At the DFT-LDA level, the polar Pca2₁ phase of ZrO$_2$ with 6.25 cat.% Sr and compensating vacancies on 3.12% of O sites (-2% biaxial strain relative to the polar phase's (111) plane, lowest-energy orientation for this phase, one Zr$_{30}$Sr$_2$O$_{62}$ SQS cell) (remark: not checked against measurements) shows an energy relative to the polar o-phase (Pca2_1) film of 0.0 meV per formula unit.
At the harmonic transition-state theory on optB88-vdW//rev-vdW-DF2 level, the reaction TaI5* → TaI4* + I* on Si-terminated TaSi2(10-12) precovered with 11.8 Si per nm² (1.53 nm² cell) (remark: the same calculation in rev-vdW-DF2 missed its lab check on clean surfaces' barriers; the saddle has no imaginary mode on a rigid slab; may be too fast, as any rise to the separated fragments isn't counted) shows a log10 of the reactive uptake coefficient per gas-surface collision at T = 300 °C of 0.0.
At the DD-r²SCAN level, the $\mathrm{Ag_{Si}}$ defect in quartz (silicon dioxide) (space group P3$_2$21, no. 154) (net magnetization 1 μB (q = -2), 0 μB (q = -3), metastable geometry for q = -2) (remark: an unsure charge correction) shows a (2−/3−) defect level above the top of the valence band of 7.75 eV and a (2−/3−) defect level below the bottom of the conduction band of 2.83 eV.
According to HSE06 hybrid DFT, $\mathrm{Ti_{Hf}}$–$\mathrm{Zr_{Hf}}$ in monoclinic hafnium dioxide (space group P2$_1$/c, no. 14) (charge +1, spin 1/2, about C1 symmetry, nucleus: O with 3 Hf at 2.03 to 2.19 Å, 2.76 Å from the atom with the most spin) (remark: the sign means little, as η is near 1) has an electric quadrupole interaction constant eQV_zz/h of O-17 of -1.31 MHz and a quadrupolar asymmetry parameter η$_Q$ of 0.95.
At the r²SCAN+rVV10//rev-vdW-DF2 level, the reaction cyclo[CCHCHCHCH]* → cyclo[CCCHCHCH]* + H* on Si-terminated PtSi(011) (axes b < a < c) precovered with 12.7 Pt per nm² (1.58 nm² cell) (remark: the same calculation in rev-vdW-DF2 missed its lab check on clean surfaces' barriers; the surface itself rearranges; the layer rearranges into a lower form than its reference; an adsorbed state may be short-lived; the layer has a lower arrangement that the search missed; counts from the reactant's rearranged layer; the top may be too high, as its layer is in a higher form than the reactant's; the layer is metastable) shows a barrier height from the adsorbed reactant to the transition state of 0.94 eV.
At the harmonic transition-state theory on r²SCAN+rVV10//rev-vdW-DF2 level, the elementary step Mo(C$_6$H$_6$)(CO)$_3$* → Mo(C$_6$H$_6$)(CO)$_2$* + CO* over Mo(110) in the presence of 1.7 preadsorbed C$_6$H$_6$ species per nm² (in-plane cell area 1.75 nm²) (remark: the same calculation in rev-vdW-DF2 missed its lab check on clean surfaces' barriers; the barrier may be too high, as the path starts above the reactants' lowest state; may be too fast, as any rise to the separated fragments isn't counted) shows a log₁₀ of the forward rate constant k$_f$ (s⁻¹) at 200 °C of 5.3, a log₁₀ of the forward rate constant k$_f$ (s⁻¹) at 300 °C of 6.6, a log₁₀ of the forward rate constant k$_f$ (s⁻¹) at 400 °C of 7.6 and a log10 of the probability of reaction per impinging gas molecule at 300 °C, provided the layer does not block it of 0.0.
According to DFT-LDA, NaCl-type MgO supercell (16 f.u.) with 1 Sc substituting for Mg and 1 N substituting for O (lowest-energy configuration found, zero stress, space group I4mm, pseudocubic axes with a ≤ b ≤ c) (remark: the same calculation in PBEsol on the r2SCAN+rVV10 structure missed its lab check) has an aa component of the electronic dielectric tensor of 3.33, a relative permittivity at optical frequencies for E ∥ b of 3.33 and an ε$_∞$ along c of 3.45.
At the r²SCAN+rVV10 level, a surface Mg atom (bonded to 5 O, and to F of the adsorbate; 1.1 Å below the adsorbate-free surface's top heavy atom; one of 3 alike) beside reacted CF2 (split into CHFO (with OH from the slab, with no bond to the surface) and F (on Mg)) on hydroxylated MgO(111), with 13.1 bridging OH per nm² (coverage 1.09 per nm²) (remark: other products may be lower) shows a distance from Mg to its nearest bonded O neighbour of 2.00 Å, a maximum bond distance r$_{max}$(Mg–O) of 2.08 Å and a r(Mg_surf–F_ads) of 2.04 Å.